## Ti2WCo3Ge3(010) slab (space group Amm2, no. 38), thickness t = 5.2 Å
PBEsol+DMFT results
largest lasting magnetic moment of any d shell in the paramagnetic regime: 0.485 Bohr magnetons
maximum instantaneous local moment of a d shell: 1.634 Bohr magnetons
quasiparticle mass renormalization: 1.637

## W2FeB2 (space group P4/mbm, no. 127), substitutional carbon on the boron site (C_B), sublattice concentration 1/12
PBEsol+DMFT results
largest lasting magnetic moment of any d shell in the paramagnetic regime: 1.445 Bohr magnetons
maximum instantaneous local moment of a d shell: 2.102 Bohr magnetons

## ordered Fe3Ge0.5Si0.5 (space group P4/mmm, no. 123), substitutional manganese on the iron site (Mn_Fe) (next to 8 Fe and 4 Ge), sublattice concentration 1/24
PBEsol+DMFT results
largest lasting magnetic moment of any d shell in the paramagnetic regime: 2.372 Bohr magnetons
maximum instantaneous local moment of a d shell: 2.865 Bohr magnetons

## Mn3AlB4 (space group Pmmm, no. 47)
PBEsol+DMFT results
largest lasting magnetic moment of any d shell in the paramagnetic regime: 1.345 Bohr magnetons
maximum instantaneous local moment of a d shell: 2.204 Bohr magnetons